Calculated properties

## amorphous SiO<sub>2</sub> with 4.1 OH/nm², reaction [C2H3O2]* + MoCl5 → Cl* + [C2H3O2]MoCl4 at a full inhibitor layer of acetic acid (bound by AcOH + OH* → C2H3O2* + H2O; 3.4 per nm²), less one molecule per cell,, 1.45 nm² cell, gas at 10 Pa
transition-state theory on rev-vdW-DF2//r²SCAN+rVV10 results
remark: not checked against measurements; an unconfirmed saddle; one patch of a glass that a learned potential made; the slab has a lower form; with estimated vibrations
common logarithm of the net per-site reaction rate in s⁻¹ at 250 °C, competition from other reactions ignored: -7.4
common logarithm of the net per-site reaction rate in s⁻¹ at 400 °C, competition from other reactions ignored: -5.9
common logarithm of the net per-site reaction rate in s⁻¹ at 550 °C, competition from other reactions ignored: -5.0

## amorphous HfO<sub>2</sub> with 6.7 OH/nm², reaction C3H7O* → C3H6 + O* + H* at a full inhibitor layer of isopropanol (bound by iPrOH + OH* → C3H7O* + H2O; 5.0 per nm²), 1.19 nm² cell
transition-state theory on r²SCAN+rVV10 results
remark: this method missed its lab check on layers' densities and losses; a lower path may exist; one patch of a glass that a learned potential made; the loss may only thin the layer; with estimated vibrations
common logarithm of the net per-site reaction rate in s⁻¹ at 150 °C, competition from other reactions ignored: -8.6
common logarithm of the net per-site reaction rate in s⁻¹ at 250 °C, competition from other reactions ignored: -4.5
common logarithm of the net per-site reaction rate in s⁻¹ at 350 °C, competition from other reactions ignored: -1.6
common logarithm of the net per-site reaction rate in s⁻¹ at 450 °C, competition from other reactions ignored: 0.4

## clean Cu(111), reaction Hf(NEtMe)4 → C12H31HfN4* + H* (by C-H scission; Hf(NEtMe)4 = tetrakis(ethylmethylamido)hafnium) at a full inhibitor layer of acetic acid (bound by AcOH → C2H3O2* + ½ H2; 6.7 per nm²), 1.48 nm² cell, gas at 10 Pa
transition-state theory on rev-vdW-DF2//r²SCAN+rVV10 results
remark: not checked against measurements; a product has no bond to the surface, and might desorb; assumes that the H is carried off; the inhibitors move aside, over an unknown barrier; with estimated vibrations
common logarithm of the net per-site reaction rate in s⁻¹ at 150 °C, competition from other reactions ignored: -29.2
common logarithm of the net per-site reaction rate in s⁻¹ at 250 °C, competition from other reactions ignored: -24.4
common logarithm of the net per-site reaction rate in s⁻¹ at 350 °C, competition from other reactions ignored: -21.2

## clean Mo(110), reaction Mo(PhEt)2 → C16H19Mo* + H* (by C-H scission; Mo(PhEt)2 = bis(ethylbenzene)molybdenum) at a full inhibitor layer of bis(dimethylamino)dimethylsilane (bound by SiMe2(NMe2)2 → SiC6H17N2* + ½ H2; 2.0 per nm²), 1.54 nm² cell, gas at 10 Pa
transition-state theory on r²SCAN+rVV10 results
remark: not checked against measurements; a structure isn't fully relaxed; assumes that the H is carried off; the inhibitors move aside, over an unknown barrier; with estimated vibrations
common logarithm of the net per-site reaction rate in s⁻¹ at 150 °C, competition from other reactions ignored: -6.0
common logarithm of the net per-site reaction rate in s⁻¹ at 250 °C, competition from other reactions ignored: -5.3
common logarithm of the net per-site reaction rate in s⁻¹ at 350 °C, competition from other reactions ignored: -4.8

## bare W(110), reaction HfCp(NMe2)3 → Hf(C5H5)(NMe2)2* + NMe2* (HfCp(NMe2)3 = (cyclopentadienyl)tris(dimethylamido)hafnium) at a full inhibitor layer of butyl(dimethylamino)dimethylsilane (bound by SiMe2(nBu)(NMe2) → SiC8H20N* + ½ H2; 2.0 per nm²), less one molecule per cell,, 1.48 nm² cell, gas at 10 Pa
transition-state theory on rev-vdW-DF2//r²SCAN+rVV10 results
remark: not checked against measurements; from a constrained structure, not a true saddle; other bonds change too; the top may be a constrained point on the way into the layer; with estimated vibrations
common logarithm of the net per-site reaction rate in s⁻¹ at 150 °C, competition from other reactions ignored: -7.6
common logarithm of the net per-site reaction rate in s⁻¹ at 250 °C, competition from other reactions ignored: -7.5
common logarithm of the net per-site reaction rate in s⁻¹ at 350 °C, competition from other reactions ignored: -7.4

## amorphous Si<sub>3</sub>N<sub>4</sub> with 4.3×10¹⁴ cm⁻² NH<sub>2</sub> and 4.3×10¹⁴ cm⁻² NH, reaction [C6H5S]* + HfCp(NMe2)3 → NMe2* + [C6H5S]Hf(C5H5)(NMe2)2 (HfCp(NMe2)3 = (cyclopentadienyl)tris(dimethylamido)hafnium) at a full inhibitor layer of benzenethiol (bound by PhSH + NH2* → C6H5S* + NH3; 3.4 per nm²), less one molecule per cell,, 1.16 nm² cell, gas at 10 Pa
transition-state theory on HSE06-D3(BJ)//r²SCAN+rVV10 results
remark: not checked against measurements; from a constrained structure, not a true saddle; its edge-sharing tetrahedra may be unusually reactive; one patch of a glass that a learned potential made; the final products' energy is unknown; the slab has a lower form; with estimated vibrations
common logarithm of the net per-site reaction rate in s⁻¹ at 150 °C, competition from other reactions ignored: -44.4
common logarithm of the net per-site reaction rate in s⁻¹ at 250 °C, competition from other reactions ignored: -37.0
common logarithm of the net per-site reaction rate in s⁻¹ at 350 °C, competition from other reactions ignored: -31.9

## pristine TiN(100), reaction [C2H6N]* + Mo(PhEt)2 → [C2H6N]Mo(PhEt)* + PhEt (Mo(PhEt)2 = bis(ethylbenzene)molybdenum) at a full inhibitor layer of bis(dimethylamino)dimethylsilane (bound by SiMe2(NMe2)2 → SiC4H12N* + C2H6N*; 1.1 per nm²), less one molecule per cell,, 1.78 nm² cell, gas at 10 Pa
transition-state theory on rev-vdW-DF2//r²SCAN+rVV10 results
remark: not checked against measurements; a structure isn't fully relaxed; from a constrained structure, not a true saddle; its electronic state is in doubt; the separated products may be too high; the true top may be higher; with estimated vibrations
common logarithm of the net per-site reaction rate in s⁻¹ at 150 °C, competition from other reactions ignored: -18.8
common logarithm of the net per-site reaction rate in s⁻¹ at 250 °C, competition from other reactions ignored: -15.6
common logarithm of the net per-site reaction rate in s⁻¹ at 350 °C, competition from other reactions ignored: -13.4

## amorphous Al<sub>2</sub>O<sub>3</sub> with 7.2 OH/nm², reaction O-[C3H9Si]* + MoOCl4 → O-MoCl4(O[C3H9Si])* at a full inhibitor layer of (dimethylamino)trimethylsilane (bound by SiMe3(NMe2) + H* → SiC3H9* + C2H7N; 2.7 per nm²), 1.11 nm² cell, gas at 10 Pa
transition-state theory on rev-vdW-DF2//r²SCAN+rVV10 results
remark: not checked against measurements; an unconfirmed saddle; one patch of a glass that a learned potential made; the product can fall back, so it assumes a further step that takes 1 s; the slab has a lower form; with estimated vibrations
common logarithm of the net per-site reaction rate in s⁻¹ at 250 °C, competition from other reactions ignored: -11.5
common logarithm of the net per-site reaction rate in s⁻¹ at 400 °C, competition from other reactions ignored: -9.2
common logarithm of the net per-site reaction rate in s⁻¹ at 550 °C, competition from other reactions ignored: -9.3

## clean Ru(0001), reaction Ru(EtCp)2 → C14H17Ru* + H* (by C-H scission; Ru(EtCp)2 = bis(ethylcyclopentadienyl)ruthenium) at a full inhibitor layer of C6H6 (bound by C6H6 → C6H6*; 2.5 per nm²), 1.57 nm² cell, gas at 10 Pa
transition-state theory on r²SCAN+rVV10 results
remark: not checked against measurements; assumes that the H is carried off; includes a rearrangement of the surface; the inhibitors move aside, over an unknown barrier; with estimated vibrations
common logarithm of the net per-site reaction rate in s⁻¹ at 150 °C, competition from other reactions ignored: -9.6
common logarithm of the net per-site reaction rate in s⁻¹ at 250 °C, competition from other reactions ignored: -8.1
common logarithm of the net per-site reaction rate in s⁻¹ at 350 °C, competition from other reactions ignored: -7.0

## amorphous TiO<sub>2</sub> with 4.1 OH/nm², reaction Hacac → acac* + H* (by O-H scission; Hacac = acetylacetone (enol)), 1.46 nm² cell, gas at 10 Pa
transition-state theory on ωB97M-V//r²SCAN+rVV10 results
remark: r2SCAN+rVV10 missed its lab check on sticking probabilities; no saddle was found; one patch of a glass that a learned potential made; the product can fall back, so it assumes a further step that takes 1 s
common logarithm of the net per-site reaction rate in s⁻¹ at 150 °C, competition from other reactions ignored: -0.1
common logarithm of the net per-site reaction rate in s⁻¹ at 250 °C, competition from other reactions ignored: -2.9
common logarithm of the net per-site reaction rate in s⁻¹ at 350 °C, competition from other reactions ignored: -4.7
common logarithm of the net per-site reaction rate in s⁻¹ at 450 °C, competition from other reactions ignored: -6.1

## Si(100)-(2×1), with one H on each dimer atom, reaction Si-H* + SiHCl3 → Si-Cl* + SiH2Cl2, 1.18 nm² cell, gas at 10 Pa
transition-state theory on HSE06-D3(BJ)//r²SCAN+rVV10 results
remark: r2SCAN+rVV10 missed its lab check on sticking probabilities
common logarithm of the net per-site reaction rate in s⁻¹ at 150 °C, competition from other reactions ignored: -13.5
common logarithm of the net per-site reaction rate in s⁻¹ at 250 °C, competition from other reactions ignored: -10.8
common logarithm of the net per-site reaction rate in s⁻¹ at 350 °C, competition from other reactions ignored: -9.0
common logarithm of the net per-site reaction rate in s⁻¹ at 450 °C, competition from other reactions ignored: -7.6